DFT (PBEsol) gives hexagonal AlMn4C2As (space group No. 187) a net spin moment of 0.8 μB/atom. MVS predicts that a (001)-oriented orthorhombic VIn2O5 surface (space group No. 63) (15.4 Å thick) has a net spin moment of 0.1 μB/atom. DFT (PBEsol) predicts that a (100)-cut slab of CoIr3 (approx. thickness 8 Å, Fe instead of the outermost Co) (remark: doubtful: the run may have ended in a false, metastable or unconverged electronic or spin state) has a net spin moment of 0.5 μB/atom. rVV10 gives a (100)-oriented tetragonal Ni2NpGe2 surface (space group No. 139) (4.0 Å thick) (remark: not the ground state) a net spin moment of 0.8 μB/atom.